Within r2SCAN+rVV10, I-covered Al(100) at a coverage of 9.4 I atoms/nm², starting from the clean surface (1.27 nm² surface cell) (remark: a rebuilt layer, which a real surface needn't reach; from a provisional projection) is found to have an average back-bond ICOHP to Al before surface modification (bonds that stay intact, surface Al that receives 1 added I) of -1.94 eV and a mean ICOHP of remaining aluminum–aluminum back bonds after the modification at surface Al attached to 1 added I of -2.07 eV.